Simulation summary

Task: estimate the r2SCAN ΔSCF result for a Ga atom (with a share of the trapped electrons; neighbours O at 1.87, 1.89 and 1.99 Å; nearest metal Zn at 2.40 Å; 1.77 Å from the defect) at an O vacancy with one H 3.8 Å away (charge -1; as H on metal; the missing O was bonded to 2 Ga and 1 Zn; the metals nearest to the vacant site are Zn at 1.7 Å, Ga at 1.8 Å, Zn at 2.1 Å, Zn at 2.4 Å and Zn at 2.8 Å) in amorphous Ga-Zn oxide (Ga:Zn = 1:2) (remark: not checked against measurements; a learned potential made the glass; metals trap two of the electrons, and in HSE06 such forms are almost never as stable as charge +1; without the cell's charged background, about 0.2 eV higher per unit of positive charge).
Answer: core-level Ga 2p binding-energy shift (relative to its element's mean in the defect-free film) -0.41 eV

Q: What does r2SCAN ΔSCF give for a Ga atom (with a share of the trapped electrons; neighbours O at 1.87, 1.87 and 1.89 Å; nearest metal Ga at 2.50 Å; 1.58 Å from the defect) at an O vacancy with one H 2.3 Å away (charge -1; as H on metal; the missing O was bonded to 2 Ga and 1 Zn; the metals nearest to the vacant site are Ga at 1.6 Å, Ga at 1.8 Å, Zn at 2.5 Å, Zn at 2.9 Å and Zn at 3.3 Å) in amorphous gallium zinc oxide with an atomic Ga:Zn ratio of 1:5 (remark: not checked against measurements; a learned potential made the glass; metals trap two of the electrons, and in HSE06 such forms are almost never as stable as charge +1; without the cell's charged background, about 0.2 eV higher per unit of positive charge)?
A: The core-level Ga 2p binding-energy shift (relative to its element's mean in the defect-free film) is -0.54 eV.

Task: estimate the r2SCAN ΔSCF result for a Ga atom (with a share of the trapped electrons; neighbours O at 1.79, 1.91 and 2.03 Å; nearest metal Ga at 2.43 Å; 1.8 Å from the defect) at an O vacancy (charge 0; the missing O was bonded to 1 In and 2 Ga; nearest metals Ga at 1.3 Å, Ga at 1.8 Å, In at 2.4 Å, Ga at 3.3 Å and Ga at 3.6 Å) in amorphous indium gallium oxide with an atomic In:Ga ratio of 1:5 (remark: not checked against measurements; a learned potential made the glass).
Answer: core-level Ga 2p binding-energy shift (relative to its element's mean in the defect-free film) -1.08 eV

Task: estimate the r2SCAN ΔSCF result for a Ga atom (neighbours O at 1.83, 1.84, 1.84 and 1.87 Å; nearest metal Ga at 2.86 Å; 2.46 Å from the defect) at an O vacancy (charge +2; the missing O was bonded to 3 Ga; nearest metals Ga at 2.2 Å, Ga at 2.4 Å, Ga at 2.5 Å, Ga at 2.5 Å and Ga at 2.8 Å) in amorphous gallium zinc oxide with an atomic Ga:Zn ratio of 5:1 (remark: not checked against measurements; a learned potential made the glass; includes a lasting rearrangement of the glass; without the cell's charged background, about 0.2 eV higher per unit of positive charge).
Answer: core-level Ga 2p binding-energy shift (relative to its element's mean in the defect-free film) 0.61 eV